DFT results

Q: What does r²SCAN give for intermetallic Y4AuGa12 in Im-3m?
A: The bulk modulus K is 84 GPa.

Task: estimate the r²SCAN result for the dysprosium protactinium oxide DyPaO4 in P4/mmm.
Answer: BTE-calculated LTC along the a axis at 300 K using r2SCAN 12.00 W/m·K, BTE-calculated b-direction phonon thermal conductivity κph at 300 K in r2SCAN 12.00 W/m·K, lattice thermal conductivity κL in the c direction at 300 K from the phonon BTE with the r2SCAN functional 9.73 W/m·K, phonon MFP at 50% of cumulative κL at 300 K from the Boltzmann transport equation with r2SCAN 13.8 nm, r2SCAN-BTE orientationally averaged lattice thermal conductivity at 300 K in the isotopically pure limit 11.26 W/m·K and four-phonon contribution to the total scattering rate of heat-carrying phonons at 300 K (r2SCAN) 3.7 %

Task: estimate the r²SCAN result for the titanium gallium oxide Ti3GaO in Cmcm.
Answer: formation energy per atom -1.46 eV atom⁻¹

Q: What does PBE0 give for the silver zirconium fluoride Ag2ZrF7 in Cmcm?
A: The maximum local magnetic moment is 0.68 μ_B, the saturation magnetisation μ_0M_s is 0.00 T and the energy of the lowest non-ferromagnetic order relative to the ferromagnetic state is -4 meV per magnetic atom.

Q: What does r²SCAN give for AuAl in Pnma?
A: The mass density is 10.77 g/cm³, the energy above the lowest-energy combination of other phases is 5 meV per atom, the cohesive energy is 3.91 eV atom⁻¹ and the total DOS at the Fermi energy is 0.23 per eV per atom.
Experimentally, AuAl (distorted MnP (B31) type, P21/m) has a density of 11 g/cm³ (X-ray density, Guinier X-ray diffraction).

Q: What does r²SCAN give for the (001) surface of Ta3B2 in P4/mbm?
A: The specific surface energy is 3.84 J m⁻².

Task: estimate the PBE0 result for the rubidium barium oxide Rb2BaO2 in P21/c.
Answer: calculated smallest direct band-gap energy Eg,dir 3.40 eV, calculated electronic band gap Eg with SOC included 3.38 eV, mass density 4.30 g/cm³ and energy above the lowest-energy combination of other phases 13 meV per atom

Q: What does Boltzmann equation in r2SCAN give for post-titanite CaGe2O5?
A: The coherence fraction κC/(κP + κC) at 300 K from r2SCAN BTE calculations is 5.78 %, the ratio of κL in the most conductive direction to that in the least conductive at 300 K (Boltzmann transport, r²SCAN) is 1.55, the minimum over directions of the r2SCAN lattice thermal conductivity (LTC) at 300 K is 7.70 W/m·K, the average phonon linewidth-to-frequency ratio at 300 K from the Boltzmann transport equation with r2SCAN is 1.25 % and the BTE-calculated mean phonon thermal conductivity κph at 300 K using the r²SCAN functional is 10.42 W/m·K.